DFT results

formula	system	method	remark	standard reduction potential E° versus the standard hydrogen electrode [V]
half-reaction [Pt(OH)3(H2O)3]⁺(aq) + 2 e⁻ → [Pt(OH)3(H2O)]⁻(aq) + 2 H2O	-	r²SCAN-D4/SMD//B3LYP-D4 with 12 explicit outer waters	the method's mean absolute error on like measurements is 0.30 V	0.38
aqueous half-reaction [SnF(OH)3(H2O)2] + 2 e⁻ ⇌ [SnF(OH)3]²⁻ + 2 H2O	-	ωB97M-V/SMD//B3LYP-D4 with no outer waters and a literature proton hydration energy	this method missed its lab check; the method's mean absolute error on like measurements is 0.49 V	-0.49
aqueous half-reaction [Fe(C2H3N3)(H2O)5]³⁺ + e⁻ ⇌ [Fe(C2H3N3)(H2O)5]²⁺	ligand, in any protonation state: 1,2,4-triazole	r²SCAN-D4/SMD//B3LYP-D4 with no outer waters and a literature proton hydration energy	the same calculation in ωB97M-V/SMD missed its lab check; the method's mean absolute error on like measurements is 0.26 V	1.19
half-reaction [Sb(OH)4(H2O)2]⁺(aq) + 2 e⁻ → [Sb(OH)4]⁻(aq) + 2 H2O	-	PBE0-D3(BJ)/SMD//B3LYP-D4 with no outer waters and a literature proton hydration energy	the same calculation in ωB97M-V/SMD missed its lab check; the method's mean absolute error on like measurements is 0.38 V	0.43
aqueous half-reaction [Pd(OH)3(H2O)3]⁺ + 2 H⁺ + 2 e⁻ ⇌ [Pd(OH)(H2O)3]⁺ + 2 H2O	-	r²SCAN-D4/SMD//B3LYP-D4 with 12 explicit outer waters	the method's mean absolute error on like measurements is 0.30 V	1.10
the aqueous half-reaction [NiF2(H2O)4]⁺ + e⁻ ⇌ [NiF2(H2O)4]	-	PBE0-D3(BJ)/SMD//B3LYP-D4 with no outer waters and a literature proton hydration energy	the same calculation in ωB97M-V/SMD missed its lab check; the method's mean absolute error on like measurements is 0.38 V	2.28
aqueous half-reaction [CrO2Cl(OH)] + 2 H2O + 3 H⁺ + 3 e⁻ ⇌ [CrCl(OH)2(H2O)3]	-	LC-ωPBE-D3(BJ)/SMD//B3LYP-D4 with no outer waters	the same calculation in ωB97M-V/SMD missed its lab check; the method's mean absolute error on like measurements is 0.44 V	1.43
aqueous half-reaction [RuF2(OH)2(H2O)2] + e⁻ ⇌ [RuF2(OH)2(H2O)2]⁻	-	ωB97M-V/SMD//B3LYP-D4 with no outer waters and a literature proton hydration energy	this method missed its lab check; the method's mean absolute error on like measurements is 0.49 V	0.34
the aqueous half-reaction [IrCl6]²⁻ + e⁻ ⇌ [IrCl6]³⁻	-	ωB97M-V/SMD//B3LYP-D4 with no outer waters and a literature proton hydration energy	this method missed its lab check; the method's mean absolute error on like measurements is 0.49 V	0.84
aqueous half-reaction [RuOF4(OH)]⁻ + 2 H⁺ + 2 e⁻ ⇌ [RuF4(OH)(H2O)]⁻	-	LC-ωPBE-D3(BJ)/SMD//B3LYP-D4 with no outer waters	the same calculation in ωB97M-V/SMD missed its lab check; the method's mean absolute error on like measurements is 0.44 V	1.81
aqueous half-reaction [Co(NH3)5(H2O)]³⁺ + e⁻ ⇌ [Co(NH3)5(H2O)]²⁺	-	PBE0-D3(BJ)/SMD//B3LYP-D4 with 12 explicit outer waters	the method's mean absolute error on like measurements is 0.19 V	0.72
aqueous half-reaction [MoOF3(OH)(H2O)]⁻ + H⁺ + e⁻ ⇌ [MoF3(OH)2(H2O)]⁻	-	ωB97M-V/C-PCM//B3LYP-D4 with no outer waters	the same calculation in ωB97M-V/SMD missed its lab check	-0.36